transition-state theory on rev-vdW-DF2//r2SCAN+rVV10 predicts that the reaction OH* + aniline → NHPh* + H2O on methyl-terminated amorphous SiO2 with residual OH (2.8 Si-CH3 and 1.4 OH per nm²), a model of SiOCH (1.45 nm² slab cell, gas phase at 10 Pa) (remark: this method missed its lab check on sticking probabilities; one patch of a glass that a learned potential made; the slab may have a lower form; with estimated vibrations) has a Arrhenius activation energy of the reaction from the adsorbed state (250 °C) of 1.66 eV, a log10 of the rate constant of the reaction from the adsorbed state in s⁻¹ (250 °C) of -4.2, a log10 of the reverse rate constant in s⁻¹ (250 °C) of 3.4 and a log10 of the reaction probability per collision (250 °C) of -14.1. r2SCAN ΔSCF on r2SCAN+rVV10 geometries predicts that a surface Rh atom (bonded to H and 9 Rh, and to Ge of the adsorbate; 0.1 Å above the adsorbate-free surface's top heavy atom; one of 3 alike) beside reacted GeH4 (split into GeH (on Rh) and 3 × H (on Rh)) on clean Rh(111) (adsorption density 1.01 nm⁻²) (remark: its lab check passed, but had no case like this; other products may be lower) has a core-level Rh 3d5/2 binding energy (from the Fermi level, calibrated to one measured line) of 307.04 eV, a core-level Rh 3d5/2 binding-energy shift (relative to the substrate's own line) of -0.18 eV, an initial-state part of the Rh 3d5/2 shift (relative to the substrate's own line) of -0.41 eV and a final-state (screening) part of the Rh 3d5/2 shift (relative to the substrate's own line) of 0.23 eV.